Simulation summary

When the (110) β-SiC surface (4.6 Å slab, dangling bonds saturated with H) is calculated with DFT-PBE, the surface energy referenced to the bulk and molecular H<sub>2</sub> is -0.112 J/m2. We ran DFT-r2SCAN on the (100) ordered Si<sub>0.5</sub>Ge<sub>0.5</sub> surface (Pmma) (9.9 Å slab, dangling bonds saturated with H) (remark: doubtful: it includes the strain energy of another functional's geometry) and found that its surface energy referenced to the bulk and molecular H<sub>2</sub> is 0.232 J/m2. We ran optB86b-vdW on the (11-20) ordered Sn<sub>0.25</sub>Si<sub>0.25</sub>Ge<sub>0.5</sub> surface (R3m) (8.4 Å slab, dangling bonds saturated with H) (remark: doubtful: it includes the strain energy of another functional's geometry) and found that its surface energy referenced to the bulk and molecular H<sub>2</sub> is 0.379 J/m2. When the (111) Ge surface (9.8 Å slab, dangling bonds saturated with H) is calculated with MACE-MPA-0 (machine-learned potential), the surface energy referenced to the bulk and molecular H<sub>2</sub> is 0.290 J/m2. When the (110) surface of SnGe (F-43m) (8.8 Å film, hydrogen-capped) is calculated with PET-MAD-S 1.6 (machine-learned potential), the surface energy referenced to the bulk and molecular H<sub>2</sub> is 0.532 J/m2. When the (111) Si surface (9.4 Å slab, dangling bonds saturated with H) is calculated with DFT-PBE, the surface energy referenced to the bulk and molecular H<sub>2</sub> is 0.114 J/m2. When a (110) slab of gray tin (Sn) (11.8 Å slab, dangling bonds saturated with H) is calculated with DFT-PBE (remark: doubtful: it includes the strain energy of another functional's geometry), the surface energy referenced to the bulk and molecular H<sub>2</sub> is 0.480 J/m2. When a (10-10) slab of lonsdaleite (C) (13.1 Å slab, dangling bonds saturated with H) is calculated with revPBE (remark: doubtful: it includes the strain energy of another functional's geometry), the surface energy referenced to the bulk and molecular H<sub>2</sub> is -0.588 J/m2. When the (110) SnSi<sub>2</sub> surface (Imma) (5.8 Å slab, dangling bonds saturated with H) is calculated with DFT-PBE, the surface energy referenced to the bulk and molecular H<sub>2</sub> is 0.163 J/m2. When the (11-20) ordered Sn<sub>0.25</sub>Si<sub>0.75</sub> surface (P3m1) (8.1 Å slab, dangling bonds saturated with H) is calculated with SevenNet-0 (machine-learned potential), the surface energy referenced to the bulk and molecular H<sub>2</sub> is 0.027 J/m2. We ran DFT-PBE on the (001) ordered Ge<sub>0.25</sub>Si<sub>0.75</sub> surface (Cmcm) (7.8 Å slab, dangling bonds saturated with H) and found that its surface energy referenced to the bulk and molecular H<sub>2</sub> is 0.167 J/m2. We ran DFT-PBE on the (11-20) surface of GeSi5 (P3m1) (7.8 Å film, hydrogen-capped) and found that its surface energy referenced to the bulk and molecular H<sub>2</sub> is 0.153 J/m2.